First-principles data

La5Si2Bi in I4/mcm
functional: DFT (r2SCAN)
Drude plasma frequency: 1.93 eV
root-mean-square Fermi velocity: 2.64 ×10⁵ m/s
resistivity–mean free path product (ρλ): 36.5 ×10⁻¹⁶ Ω m²
lowest free-carrier plasma energy: 1.86 eV
highest plasma frequency ω_p in any direction: 2.07 eV
ρ × λ (best axis): 31.4 ×10⁻¹⁶ Ω m²

YbAuCd in Pnma
functional: DFT (r2SCAN)
(ρλ)_max (worst transport axis): 19.9 ×10⁻¹⁶ Ω m²

La3AgSiTe7 in P63
functional: r2SCAN+rVV10
EFG V_zz (Ag): 14.7 ×10²¹ V/m²
η of the EFG at Ag: 0.00
EFG V_zz (La): -5.29 ×10²¹ V/m²
η of the EFG at La: 0.83
modulus of the lanthanum nuclear quadrupole coupling e²Qq/h: 26.3 MHz
highest pure quadrupole resonance frequency of lanthanum: 5.22 MHz

KLiInCl5 in C2/c
functional: r2SCAN+rVV10
modulus of the lithium nuclear quadrupole coupling e²Qq/h: 0.038 MHz
highest pure quadrupole resonance frequency of lithium: 0.019 MHz
EFG V_zz (In): 4.93 ×10²¹ V/m²
η of the EFG at In: 0.23
modulus of the indium nuclear quadrupole coupling e²Qq/h: 92.1 MHz
highest pure quadrupole resonance frequency of indium: 15.3 MHz

TlZrF5 in P21/c
functional: DFT (r2SCAN)
energy separation ΔE to the next valence band: 0.09 eV

Ba6Ti2Nb10Si8O51 in P1
functional: r2SCAN with spin–orbit coupling
electronic band gap at the r2SCAN+SOC level: 3.31 eV

BaReH9 in Cmcm
functional: DFT (r2SCAN)
EFG V_zz (Ba): -3.86 ×10²¹ V/m²
η of the EFG at Ba: 0.38
modulus of the barium nuclear quadrupole coupling e²Qq/h: 22.0 MHz
highest pure quadrupole resonance frequency of barium: 11.3 MHz
EFG V_zz (Re): 1.08 ×10²¹ V/m²
η of the EFG at Re: 0.07

AuRhSe4 in P2/m
functional: DFT (r2SCAN)
C11: 78.8 GPa
C12: 39.3 GPa
C13: 13.3 GPa
C22: 157 GPa
C23: 33.7 GPa
C33: 88.4 GPa

Ac3SbS6 in Cmc21
functional: r2SCAN+rVV10
electron occupation of the 6d subshell per actinium atom: 1.7
electron occupation of the 5f subshell per actinium atom: 0.5
mean energy of the filled actinium 5f states measured from the valence band edge: -2.56 eV
electron occupation of the 5s subshell per antimony atom: 1.9
mean energy of the filled antimony 5s states measured from the valence band edge: -8.04 eV
electron occupation of the 5p subshell per antimony atom: 2.3

LiTl2CrCl6 in P-3m1
functional: hybrid DFT (HSE06)
calculated electronic band gap: 3.86 eV

Ru3Al2Ge in Cmmm
functional: DFT (r2SCAN)
cell volume per atom: 13.3 A^3/atom

Mg2Rh5SnP2 in P4/mbm
functional: DFT (r2SCAN)
reflectance at 450 nm: 47 %
reflectance at 550 nm: 52 %
reflectance at 633 nm: 53 %
reflectance at 650 nm: 53 %